First-principles data

We ran HSE06 on r2SCAN geometries on a Ga atom (neighbours O at 1.84, 1.85, 1.89 and 1.94 Å; nearest metal Zn at 3.00 Å; 4.5 Å from the defect) at an O vacancy holding one H (charge 0; as H on metal; the missing O was bonded to 1 Ga and 3 Zn; nearest metals Zn at 1.9 Å, Zn at 2.1 Å, Ga at 2.1 Å, Zn at 3.0 Å and Ga at 3.3 Å) in amorphous gallium-zinc oxide (1:1 Ga:Zn) (remark: not checked against measurements; a learned potential made the glass; the structure isn't a minimum in HSE06; it may ionize in a larger cell; this method's Ga and In couplings were 30 to 70% too small in two measured radicals; the isotropic part lacks core polarization; this form is never the stable one in HSE06) and found that its isotropic ⁶⁹Ga hyperfine coupling is 138 MHz, its principal ⁶⁹Ga hyperfine value (smallest in size) is 138 MHz, its principal ⁶⁹Ga hyperfine value (middle in size) is 138 MHz and its principal ⁶⁹Ga hyperfine value (largest in size) is 140 MHz.
When platinum diffusion via vacancies in Mo<sub>3</sub>Al (Pm-3n, #223) (substitutional on the Mo site, paired with a Mo vacancy, chemical potentials limited by the elemental phases or spontaneous vacancy formation, competing compounds neglected) is calculated with PBEsol on r2SCAN geometries (remark: the same calculation in r2SCAN missed its lab check; an upper bound; diffusion in real samples may be far faster), the activation energy of diffusion with equilibrium vacancies (Mo-rich) is 5.80 eV and the activation energy of diffusion with equilibrium vacancies (Al-rich) is 5.48 eV.
When the vapor-phase conversion of CoCl<sub>2</sub> and Zn(C<sub>2</sub>H<sub>5</sub>)<sub>2</sub> into Co(C<sub>2</sub>H<sub>5</sub>)Cl and Zn(C<sub>2</sub>H<sub>5</sub>)Cl by exchange of ligands is calculated with PBE0-D3(BJ)//ωB97X-D3(BJ) (remark: not checked against measurements), the reaction enthalpy at 298 K is -2.7 kJ/mol.
We ran r2SCAN+rVV10//rev-vdW-DF2 on AlH2I adsorbed on Al/Cu-terminated θ-CuAl2(101) (remark: the same calculation in rev-vdW-DF2 missed its lab check on binding energies) and found that its harmonic free energy of adsorption at 10 Pa (200 °C) is -0.49 eV, its harmonic free energy of adsorption at 10 Pa (300 °C) is -0.22 eV and its harmonic free energy of adsorption at 10 Pa (400 °C) is 0.04 eV.
We ran PBEsol on r2SCAN geometries on substitutional Bi solute on the Os site at the (0001) deformation fault (I2) in Os (P6<sub>3</sub>/mmc, #194) (remark: not checked against measurements; the reference site may not be converged) and found that its segregation energy (on the site nearest the fault plane, negative if bound) is -1.248 eV.
We ran DFT-LDA on Ba-substituted polar orthorhombic Hf<sub>0.5</sub>Zr<sub>0.5</sub>O<sub>2</sub> with Ba on 6.25% of cation sites and 3.12% of the O sites vacant to compensate it (-2% biaxially strained (111) film, disorder represented by a single Hf<sub>15</sub>Zr<sub>15</sub>Ba<sub>2</sub>O<sub>62</sub> SQS, concerted polarization flip via Pbcm as the oxygens pass between cations from one side of their plane to the other) (remark: not checked against measurements) and found that its switching barrier is 108.2 meV per formula unit, its energy of the reversed state relative to the start, with the dopants left in place is -5.8 meV per formula unit and its spontaneous polarization (half the charge switched along c) is 57.4 μC/cm².
When an O atom (of a hydroxyl; neighbours Zn at 2.03 Å (which has 4 O), In at 2.24 Å (6 O), In at 2.26 Å (5 O); H at 1.011 Å; 1.01 Å from the defect) at interstitial H (charge +1; as a hydroxyl; nearest metals Zn at 2.3 Å, Zn at 2.4 Å, In at 2.5 Å, In at 2.7 Å and Zn at 2.9 Å) in amorphous indium-zinc oxide (1:5 In:Zn) (spectrum broadened by 1 eV, photon energies calibrated using the experimental ZnO peak) is calculated with LAK with a full core hole on r2SCAN geometries (remark: not checked against measurements; a learned potential made the glass), the peak cross-section of the O K-edge absorption (1st of 2 peaks) is 0.66 Mb and the peak cross-section of the O K-edge absorption (2nd of 2 peaks) is 1.74 Mb.
When the reaction Al(hfac)* → Al* + hfac* on Al/Cu-terminated η2-CuAl(001) (axes b < c < a) (hfac: hexafluoroacetylacetonate) is calculated with r2SCAN+rVV10//rev-vdW-DF2 (remark: the same calculation in rev-vdW-DF2 missed its lab check; the barrier may be too low, as DFT didn't follow the whole path), the activation barrier from the adsorbed reactant is 1.62 eV.
When the reaction Ta-N + HBr → Ta-Br + H-N of one molecule with one Ta-N bond in non-crystalline Ta<sub>3</sub>N<sub>5</sub> (breaking one 2.06 Å bond, chosen for its low saddle-point energy, between an attacked Ta with 6 N ligands and a leaving N linking 3 Ta at 103° and 119° to the bond) is calculated with r2SCAN+rVV10 (remark: this method missed its lab check on reaction energies; a learned potential made the glass; other bonds change too; the search is unsure in glasses with a metal; the molecule falls apart with no barrier; the attacked bond doesn't fully break), the free energy of reaction (each gas at 1 bar, 25 °C) is 0.53 eV, the free energy of reaction (each gas at 1 bar, 400 °C) is 1.15 eV and the free energy of reaction (each gas at 1 bar, 900 °C) is 1.96 eV.
When an α-In<sub>2</sub>Se<sub>3</sub>-type monolayer of AlGaSe<sub>2</sub>Te with Se-Al-Te-Ga-Se stacking from the bottom (relaxed from polar initial positions, fourfold metal on the lower side, sixfold on the upper) is calculated with r2SCAN+rVV10 (remark: not checked against measurements; rough, as the gap is nearly or fully closed; the polar form is unstable; another form is lower than the polar one), the valence band maximum relative to the vacuum above (at Γ) is -5.323 eV and the conduction band minimum relative to the vacuum above (at M) is -5.187 eV.
When tin on the silicon site next to a missing oxygen atom in alpha-quartz SiO<sub>2</sub> (minimum-energy configuration at every charge state) is calculated with HSE06 hybrid DFT (remark: not checked against measurements), the transition level above valence band (0/-1) is 6.39 eV, the pressure coefficient of the transition level's height above the valence band (0/-1) is 50 meV/GPa and the pressure coefficient of the transition level's depth below the conduction band (0/-1) is 55 meV/GPa.
We ran rev-vdW-DF2//r2SCAN+rVV10 on the etch step *AuF + *F → AuF2(g) (the Au is an adatom, and takes F from the terrace) on Au(111) with 3.4 F per nm² on its terrace (1.16 nm² cell) (remark: not checked against measurements) and found that its reaction energy (to the adsorbed products, before desorption) is -0.61 eV.
We ran B3LYP-D4/C-PCM on TS3 of the aqueous Si(NH<sub>2</sub>)F<sub>2</sub>-NHSiH<sub>3</sub> + H<sub>2</sub>F<sub>3</sub>⁻ reaction (Si–N cleavage, cluster model of SiN_x) (3 further explicit waters, etchant at 1 mol/L, associative path; at this point: Si-O forms) and found that its Si-N distance (bond to the leaving group) is 1.726 Å, its magnitude of the imaginary frequency is 87 cm-1, its Si-O distance (forming bond) is 2.737 Å and its angle between the forming bond and the bond to the leaving group is 81 degrees.
When anatase-phase TiO<sub>2</sub> in which 1 La and 1 V replace Ti atoms in a cell of 16 formula units (minimum-energy configuration among those examined, symmetry P1, at zero applied stress, ideal anatase axes ordered a ≤ b) is calculated with DFT (PBEsol) (remark: the same calculation in PBEsol on the r2SCAN+rVV10 structure missed its lab check), the optical permittivity along a is 6.58, the optical permittivity along b is 6.37 and the optical permittivity along c is 6.09.
We ran HSE06 hybrid DFT on copper on the aluminum site in YAG (Y<sub>3</sub>Al<sub>5</sub>O<sub>12</sub>) (16a site, CN = 6 (O), d<sub>avg</sub> = 1.92 Å) (remark: a charge may not be stable; the carriers may be the host's own; this method missed its lab check) and found that its highest stable charge is 2 e.
When an unsupported 1.14-nm-thick nanosheet with (110) faces, made of WSi<sub>2</sub> (I4/mmm, #139) (slab of 5 atomic layers, ordered Cl adlayer (5.6 atoms/nm²) on the top surface) is calculated with PBEsol on rescaled r2SCAN geometries (remark: not checked against measurements), the adsorption energy per Cl atom (against ½ Cl2, negative if bound, without zero-point energy) is -2.18 eV.
We ran r2SCAN meta-GGA on polar orthorhombic (Pca21) Hf0.5Zr0.5O2 ((011) film at -1% biaxial strain, one quasi-random Hf16Zr16O64 cell, uniform polarization reversal through the tetragonal structure) (remark: the same calculation in r2SCAN+rVV10 missed its lab check; real films switch at far lower fields) and found that its intrinsic coercive field from the path's steepest slope (forward) is 13.6 MV/cm and its intrinsic coercive field from the path's steepest slope (backward) is 14.3 MV/cm.
When the elementary step SiI<sub>3</sub>CH<sub>2</sub>CHCH<sub>2</sub>* → CH<sub>2</sub>CHCH<sub>2</sub>* + SiI<sub>3</sub>* on CoSi<sub>2</sub>(110) with mixed Co/Si termination is calculated with r2SCAN+rVV10//rev-vdW-DF2 (remark: the same calculation in rev-vdW-DF2 missed its lab check), the activation barrier from the adsorbed reactant is 1.40 eV and the energy of the transition state relative to the gas-phase reactant is -0.61 eV.
We ran transition-state theory on r2SCAN+rVV10 with PBEsol's prefactor on a single titanium adatom at an A-type step, with its square microfacet, on Rh(111) (remark: this method missed its lab check on barriers; the slab's magnetism may be an artefact) and found that its rate per path of hopping along the step's foot (25 °C) is 68000 s⁻¹, its rate per path of hopping along the step's foot (100 °C) is 2.4e+06 s⁻¹, its rate per path of hopping along the step's foot (250 °C) is 1.4e+08 s⁻¹ and its rate per path of hopping along the step's foot (400 °C) is 1.4e+09 s⁻¹.
We ran LAK on r2SCAN geometries on α-Ga<sub>2</sub>O<sub>3</sub> (R-3c) with Ce/(Ce+Ga) = 6.25% (2.6×10²¹ cm⁻³) (periodic dopants in charge state q = 0, undoped lattice parameters from r2SCAN, w/o SOC) (remark: not checked against measurements; dopant states pin the Fermi level, so the carrier count is an estimate) and found that its calculated mean energy of the minority-spin impurity band in the gap (above the valence band edge) is 0.27 eV, its calculated bottom of the minority-spin impurity band in the gap (above the valence band edge) is 0.08 eV, its calculated top of the minority-spin impurity band in the gap (above the valence band edge) is 0.38 eV, its filling of the minority-spin impurity band in the gap is 100 %, its share on Ce of the minority-spin impurity band in the gap is 7 % and its share on Ce's neighbors of the minority-spin impurity band in the gap is 48 %.
When interstitial H near the monoclinic ZrO<sub>2</sub>(001)/amorphous SiO<sub>2</sub> interface (distance to interface 1 = 1.5 Å, in a-SiO<sub>2</sub>, CN(O) = 1 at q = +1, CN(Si) = 1 at q = -1) is calculated with r2SCAN meta-GGA (remark: one site in one model; includes a wider rearrangement of the stack; not converged with the cell's size; its depth differs with its charge; the same calculation in HSE06 missed its lab check), the transition level above valence band of monoclinic ZrO2 (+1/-1) is 3.55 eV.
We ran r2SCAN+rVV10 on one V atom on a free-standing 1H-WSe<sub>2</sub> sheet with an O impurity on one Se site of the upper surface (at the energy maximum along the penetration reaction coordinate) (remark: the path crosses beside the opening) and found that its height above the sheet's mid-plane is 1.64 Å, its Bader charge of V is 0.94 e, its Hirshfeld moment of V is 0.98 μB, its net spin moment is 1 μB, its shortest V-W distance is 2.25 Å and its shortest V-Se distance is 2.29 Å.
When the aqueous oxidation of the In-P bond of In(OH)2(H2O)-PH2 (a cluster model of InP) by H2O2 (no further explicit waters, etchant at 1 mol/L, multistep oxidation) is calculated with PBE0-D3(BJ)/SMD//B3LYP-D4 (remark: this method missed its lab check; includes the metal's uptake of water; the metal may hold too few waters), the Gibbs energy of the product complex relative to the separated reactants (25 °C) is -297.2 kJ/mol.
We ran r2SCAN+rVV10 on a single Al atom adsorbed on W(100) (remark: the slab's magnetism may be an artefact) and found that its energy change on exchange with a surface atom is 0.671 eV.